formula	symmetry	system	theory	remark	result
formation of the WCl5⁻ product ion from gas-phase WCl5(NH2)⁻ by NH2 loss	-	-	ωB97M-V//ωB97X-D3(BJ)	not checked against measurements; far from the other functionals	dissociation energy at 0 K 2.56 eV
the reactant complex of the gas-phase ligand exchange HfI4 + SiH3N(CH3)2 → Hf(N(CH3)2)I3 + SiH3I	-	singlet	ωB97X-D3(BJ)	-	Si-I distance (bond that the reaction forms) 3.49 Å; Si-I Mayer bond order (bond that the reaction forms) 0.05
AlN (wurtzite, overall cation-site occupancy: Mg 12.5%, Zr 12.5%, adjacent basal planes filled with dopants in turn)	-	σ = 0, Al36Mg6Zr6N48 supercell	LDA	the same calculation in r2SCAN+rVV10 missed its lab check	optical permittivity perpendicular to c 5.24; optical permittivity along c 5.24
columbium (Nb)	#229	geometry optimized at the r²SCAN level	HSE06	-	mean Fermi velocity 7.78 ×10⁵ m/s
pristine Co(0001)	-	ordered monolayer of the alkyne C6H10 (R-C≡CH → RCC* + ½ H2, R = butyl), 3.81 molecules per square nanometre, with 1 in the computational cell	rev-vdW-DF2	-	number of gauche bonds in the tails 0 per cell; mean number of bonds to the surface 6 per molecule; mean bond length from the molecule's C to the surface's Co 2.01 Å
LaRuSi2	P21/m	r2SCAN structure, axes b < a < c	r²SCAN + Boltzmann transport with a constant relaxation time	this method missed its lab check on Hall coefficients for a constant mean free path; a component's sign depends on the scattering that is assumed	ordinary weak-field Hall coefficient at 295 K (negative if electron-like) (averaged over directions) 1.59 ×10⁻¹⁰ m³/C
amorphous mixed oxide of indium, gallium and zinc in the atomic proportions 3:2:1	-	O atom (bonded to 2 In and 1 Ga; 3.32 Å from the defect) at an O vacancy holding one H (charge +1; as H on metal; the missing O was bonded to 3 In and 1 Ga; nearest metals Ga at 2.1 Å, In at 2.2 Å, In at 2.3 Å, In at 2.6 Å and Zn at 3.6 Å)	r2SCAN	such values missed their lab check; a learned potential made the glass	quadrupole coupling C_Q of ¹⁷O 5.70 MHz; field-gradient asymmetry η 0.40
interstitial C at the asymmetric 52.2° grain boundary (3 -4 0)/(2 -11 10) (Σ75) in fcc Rh	-	site ranked 73 of 141 from the most stable by a learned potential, 0.92 solute atoms per nm²	PBEsol	not checked against measurements	segregation energy from its most stable site in bulk Rh (negative if bound) 0.01 eV
wurtzite-type AlN with indium substituted on 16.7% of the cation sites	-	(0001) film with ε_xx = ε_yy = -2% in the film plane, one Al40In8N48 SQS supercell, all dipoles reversed together via the layered hexagonal structure	r2SCAN	the same calculation in r2SCAN+rVV10 missed its lab check; real films switch at far lower fields	intrinsic coercive field from the path's steepest slope (forward) 52.9 MV/cm; intrinsic coercive field from the path's steepest slope (backward) 52.9 MV/cm
amorphous In-Ga-O with In:Ga = 1:5	-	O atom (of a hydroxyl; neighbours Ga at 1.90 Å (which has 4 O), Ga at 1.93 Å (5 O); H at 0.997 Å; 1.0 Å from the defect) at an O vacancy holding two H (charge +2; as one H on metal and a hydroxyl; the missing O was bonded to 1 In and 3 Ga; nearest metals Ga at 1.9 Å, Ga at 2.2 Å, Ga at 2.3 Å, In at 2.5 Å and Ga at 3.6 Å)	r2SCAN	such values missed their lab check; a learned potential made the glass	quadrupole coupling C_Q of ¹⁷O 6.93 MHz; field-gradient asymmetry η 0.48
pristine Cu(111)	-	ordered monolayer of the thiol C11H25NS (R-SH → RS* + ½ H2, R = 11-aminoundecyl)	rev-vdW-DF2	this kind of calculation missed its lab check; without the metal adatoms that real thiolates bind	packing density with the lowest energy per molecule (out of 3.64, 4.55 and 5.21) 3.64 molecules/nm²
wurtzite-type GaN with dysprosium substituted on 33.3% of the cation sites	-	zero stress, one Ga32Dy16N48 special quasirandom structure (SQS), single-domain	PBEsol	not checked against measurements	piezoelectric constant e33 1.73 C/m²; piezoelectric constant e31 -0.62 C/m²; piezoelectric constant e15 -0.33 C/m²; piezoelectric constant e31,f of a clamped film -1.57 C/m²
the reaction HCN* → CN* + H* on Si-terminated PtSi(011) (axes b < a < c)	-	-	r²SCAN+rVV10//rev-vdW-DF2	not checked against measurements	reaction energy (each species adsorbed separately) -0.51 eV
wurtzite-type Al0.83Sc0.17N with gallium substituted on 33.3% of the cation sites	-	stress-free, single Al24Ga16Sc8N48 special quasirandom structure, collective polarization reversal through the hexagonal-BN-like intermediate	r²SCAN+rVV10	-	spontaneous polarization (half the charge switched along c) 125.8 μC/cm²; mean travel of the anions relative to the cations 1.187 Å; effective charge of an anion over its travel -2.98 e
the gas-phase ligand exchange MoCl4 + BH3 → MoHCl3 + BH2Cl	-	-	ωB97M-V//ωB97X-D3(BJ)	not checked against measurements	reaction enthalpy at 298 K -0.7 kJ/mol; Gibbs energy of reaction at 100 °C and 1 bar -11.1 kJ/mol; Gibbs energy of reaction at 200 °C and 1 bar -14.2 kJ/mol; Gibbs energy of reaction at 300 °C and 1 bar -17.4 kJ/mol; Gibbs energy of reaction at 400 °C and 1 bar -20.7 kJ/mol
gas-phase dissociation GaMe(SH)⁻ → Ga(SH)⁻ + CH3	-	-	ωB97M-V//ωB97X-D3(BJ)	not checked against measurements	dissociation energy at 0 K 2.57 eV
gas-phase reaction Ga(tBu)Cl2 → GaHCl2 + Me2C=CH2	-	-	transition-state theory on CCSD(T)//PBE0-D3(BJ)	not checked against measurements	log10 of the high-pressure rate constant in s⁻¹ (200 °C) -9.5; log10 of the high-pressure rate constant in s⁻¹ (300 °C) -5.6; log10 of the high-pressure rate constant in s⁻¹ (400 °C) -2.9
surface-bound Mo((CH3)3CN) on molybdenum (110)	-	-	rev-vdW-DF2	this method missed its lab check; a bond is so stretched that an adsorbate may be little more than its pieces; a ligand is bound by another atom than usual	formation energy (against Mo(s), CH4(g), NH3(g) and H2(g)) 1.90 eV
amorphous mixed oxide of indium, gallium and zinc in the atomic proportions 5:1:6	-	O atom (bonded to 2 In and 2 Zn; 2.42 Å from the defect) at interstitial H (charge -1; as a hydroxyl; nearest metals Zn at 2.3 Å, Zn at 2.4 Å, Zn at 2.8 Å, Zn at 2.8 Å and In at 2.8 Å)	LAK on r²SCAN geometries	such values missed their lab check; a learned potential made the glass; it may ionize in a larger cell; metals trap two of the electrons, and in HSE06 such forms are almost never as stable as charge +1; includes a lasting rearrangement of the glass	quadrupole coupling C_Q of ¹⁷O -1.79 MHz
Mg–Cr pair (neutral atoms, isolated)	-	lowest potential curve found, separated-atom asymptote set to zero	scalar-relativistic MP2	not checked against measurements	interaction energy (0.15 Å apart) 9996.5 eV; interaction energy (0.2 Å apart) 5700.5 eV; interaction energy (0.25 Å apart) 3588.6 eV; interaction energy (0.3 Å apart) 2443.0 eV; interaction energy (0.35 Å apart) 1684.7 eV; interaction energy (0.4 Å apart) 1167.4 eV
amorphous SiO2 with 4.1 OH per nm²	-	bis(cyclopentadienyl)cobalt adsorbed on a full inhibitor layer of acetic acid (bound by AcOH + OH* → C2H3O2* + H2O; 3.4 per nm²), less one molecule per cell,, 1.45 nm² cell	rev-vdW-DF2//r²SCAN+rVV10	not checked against measurements; one patch of a glass that a learned potential made; the slab has a lower form	molecular adsorption energy (negative if bound) -0.57 eV
third intermediate in the aqueous cleavage of the Si-Ge bond of Si(OSiH3)3-GeH3 (a cluster model of SiGe under its native oxide) by F⁻	-	3 further explicit waters, etchant at 1 mol/L, associative path; at this point: with the bond broken and a new group on the center	B3LYP-D4/C-PCM	-	Si-Ge distance (bond to the leaving group) 4.269 Å; Si-F distance (new bond) 1.730 Å; angle between the new bond and the bond to the leaving group 136 degrees
gas-phase ion-pair formation e⁻ + ZnCl2(NHMe2) → ZnCl2⁻ + HNMe2⁺ + e⁻	-	-	PBE0-D3(BJ)//ωB97X-D3(BJ)	not checked against measurements	thermochemical threshold energy at 0 K 7.96 eV
a-HfO2 with an OH site density of 6.7 sites/nm²	-	dichlorobis(cyclopentadienyl)hafnium adsorbed on a full inhibitor layer of aniline (bound by aniline + OH* → C6H6N* + H2O; 4.2 per nm²), lateral cell area: 1.19 nm²	rev-vdW-DF2//r²SCAN+rVV10	not checked against measurements; one patch of a glass that a learned potential made	molecular adsorption energy (negative if bound) -0.63 eV
CH3N(CH3)CH2CH2NCH3/CoSi2(111) (Si-terminated)	-	-	rev-vdW-DF2	-	net Bader charge on the adsorbate -0.63 e; work function change on adsorption (one adsorbate per 1.12 nm²) -1.64 eV; highest harmonic wavenumber of the adsorbate 3044 cm-1
V_O in a-In-Zn-O (In:Zn = 2:1)	-	168-atom cell, configuration 7, Fermi energy at the conduction band edge, ½O2 reference	HSE06 (relaxed in HSE06)	a learned potential made the glass; not checked against measurements	formation energy at the most stable site (charge +2) 1.52 eV; formation energy at the most stable site (charge 0) 2.25 eV
tetragonal (P4mm) PbZr0.5Ti0.5O3(001) sandwiched between SrO-terminated SrNbO3(001) electrodes under short-circuit conditions	-	17 cation planes thick, ending in (Zr,Ti)O2, ordered alloy, cubic perovskite SrNbO3 strained to fit the film, abrupt single-domain model	HSE06 band edges on the r²SCAN+rVV10 line-up	this method missed its lab check; sensitive to the k-mesh; carriers spilled into the film in r2SCAN+rVV10, so barriers and fields reflect a pinned band edge, not the interface	electron barrier (interface that the polarization points away from) 0.69 eV; electron barrier (interface that the polarization points toward) -0.18 eV; hole barrier (interface that the polarization points away from) 2.85 eV; hole barrier (interface that the polarization points toward) 3.72 eV
1H-WS2 monolayer, free-standing, with one top-side S point vacancy and one Mo atom	-	-	HSE06+rVV10 on r²SCAN+rVV10 geometries	the same calculation in r2SCAN+rVV10 missed its lab check	binding energy (at its deepest site, against the free atom, positive if bound) 3.72 eV; energy relative to the free atom (at the transition state for passing through) 1.23 eV; energy relative to an adatom on the pristine sheet (at its deepest site) -2.93 eV; energy relative to an adatom on the pristine sheet (at the transition state for passing through) 2.02 eV
disordered RuO2 layer on Ru(0001), with 3.8 OH per nm² (a model of ruthenium's native oxide)	-	reaction O-H* + WF6 → O-WF5* + HF, 1.57 nm² cell, gas at 10 Pa	transition-state theory on optB88-vdW//r²SCAN+rVV10	r2SCAN+rVV10 missed its lab check on sticking probabilities; a lower path may exist; its electronic state is in doubt; one patch of a glass that a learned potential made; with estimated vibrations	log10 of the reaction probability per collision (250 °C) -3.3
gas-phase reaction Nb(CH3O)5 → NbO(CH3O)4 + CH3	-	-	a collision-limit estimate on PBE0-D3(BJ) with Lindemann falloff	not checked against measurements	log10 of an upper bound on the rate constant in s⁻¹ (300 °C, in 100 Pa of N2) -11.9
Cl_O defect in a-In-Ga-Zn-O with a cation ratio of In:Ga:Zn = 4:1:1	-	-	r2SCAN	a learned potential made the glass; not checked against measurements; the sites that gave a value needn't be typical	standard deviation over sites of the reaction energy of filling the O vacancy (from ½Cl2, charge +2 when empty and +1 when filled, Fermi level at the conduction band minimum) 0.69 eV
ZrO2 in non-crystalline form	-	one N2 molecule, at the transition state in the bottleneck of one simulation cell, within a ring of 5 Zr and 5 O, centered 1.2 Å from the nearest atom of the unperturbed glass, shortest contact N···O 2.21 Å	r²SCAN+rVV10	a learned potential made the glass; bonds of the glass change; for the intact gas, which may also react with the glass	harmonic wavenumber of the guest with the glass held still (highest mode) 2240 cm-1; harmonic wavenumber of the guest with the glass held still (2nd highest mode) 400 cm-1; harmonic wavenumber of the guest with the glass held still (3rd highest mode) 360 cm-1; harmonic wavenumber of the guest with the glass held still (4th highest mode) 340 cm-1; harmonic wavenumber of the guest with the glass held still (5th highest mode) 260 cm-1